According to LDA, an isolated sheet of MgCl₂ in Pmma, orthorhombic (1-layer-thick film) has a directionally averaged hole effective mass (harmonic mean) of 1.083 mₑ.
At the GLLB-SC level, a sheet of orthorhombic GeS in Pnma (3 layers) (remark: doubtful) shows a directionally averaged hole effective mass (harmonic mean) of 2.189 mₑ.
According to r²SCAN+rVV10, Cd2HgZn2S5 in R3m has a directionally averaged hole effective mass (harmonic mean) of 0.394 mₑ.
According to PBE, Sn₂GeSiO₈ in P2/m, monoclinic has a directionally averaged hole effective mass (harmonic mean) of 1.459 mₑ, a polycrystalline shear modulus in the Voigt-Reuss-Hill approximation of 108.9 GPa, a Young's modulus (Voigt–Reuss–Hill average) of 277.4 GPa, a highest zone-center phonon frequency of the computed cell of 804.1 cm^-1, an isotropic Poisson ratio (VRH) of 0.273 and a polycrystalline longitudinal sound velocity of 7.598 km/s.
According to PBEsol, BaSnHfZrO6 in Fmm2 (remark: doubtful) has a directionally averaged hole effective mass (harmonic mean) of 2.286 mₑ.
According to PBEsol+D3, Ga₆AsP₃Sb₂ in P1, triclinic has a directionally averaged hole effective mass (harmonic mean) of 0.106 mₑ and an enthalpy of mixing ΔH_mix from the Imm2 end members Ga₃As₂Sb and Ga₃P₂Sb of 1.587 meV/atom.
According to PBEsol, SrTeO₃ in P2₁/m, monoclinic has a directionally averaged hole effective mass (harmonic mean) of 0.501 mₑ, a polycrystalline shear modulus in the Voigt-Reuss-Hill approximation of 22.46 GPa, a Young's modulus (Voigt–Reuss–Hill average) of 59.46 GPa, a highest zone-center phonon frequency of the computed cell of 731.6 cm^-1, an isotropic Poisson ratio (VRH) of 0.323 and a polycrystalline longitudinal sound velocity of 3.990 km/s.
At the PBE level, Cd₂Sn₃O₈ in C2/m, monoclinic (remark: doubtful) shows a directionally averaged hole effective mass (harmonic mean) of 2.952 mₑ.